Task: estimate the r2SCAN meta-GGA result for MgCd$_2$Hg$_2$S$_5$ (space group No. 44).
Answer: a-axis lattice constant 4.147 Å, b lattice parameter 4.149 Å, cell parameter along the c axis 29.13 Å, density ρ 5.370 g/cm^3, mean distance to the closest neighbouring atom 2.523 Å and minimum nearest-neighbour distance 2.456 Å

Q: What does DFT (PBEsol) give for a neutral S vacancy in Hf2S3 (space group R-3) (30-atom cell) (remark: doubtful: it relaxed to a cell whose proportions differ from the given one's by over 8%)?
A: The DOS near E$_F$ (about ±0.4 eV) is 0.392 states/eV per atom.

Q: What does r2SCAN+D3(BJ) give for a F substitutional on O (next to 5 Li and 1 Ru) in Li$_3$RuO$_4$ (space group No. 13) (1 in 16)?
A: The net spin magnetisation per cell is 1 μB and the largest single-site spin moment (m$_{max}$) is 1.647 μB.

Q: What does HSE06 hybrid DFT give for Se substituting for O (3-fold site) in beta-HfMo2O8 (space group C2/c) (1 in 32)?
A: The a-axis lattice constant is 11.46 Å, the b lattice parameter is 8.174 Å, the cell parameter along the c axis is 7.597 Å, the ⟨d$_{NN}$⟩ at the dopant site is 2.406 Å and the change in average atomic volume is 5.074 %.

Task: estimate the PET-MAD-S 1.6 (machine-learned potential) result for a Si substitutional on C in Zr$_3$AlC$_2$ MAX phase (1 in 16).
Answer: energy of substitution 2.75 eV

Task: estimate the rMS-RPBEl result for the (101) face of CsHS (space group No. 87) (12.0 Å film).
Answer: electron affinity 0.67 eV

Task: estimate the DFT (PBEsol) result for CoNiCuAl2 (space group P3m1).
Answer: V/N 12.9 Å3/atom

Q: What does rVV10 give for a nanosheet of ScI$_3$ (space group No. 148) (4 layers)?
A: The cleavage energy is 0.29 J/m2.